DFT results

surface reaction ZnCl(ads) + H(ads) → Zn(ads) + HCl(ads) on Ru(0001) by RPBE//rev-vdW-DF2 (remark: the top lies below the separated reactants or products) → activation barrier from the separately adsorbed reactants 1.54 eV
step in which adsorbed CH3C(O)CC(CH)O and adsorbed O react to give adsorbed CH2C(O)CC(CH)O and adsorbed OH on Mo(110) by rev-vdW-DF2 (remark: this method missed its lab check) → activation barrier from the separately adsorbed reactants 1.58 eV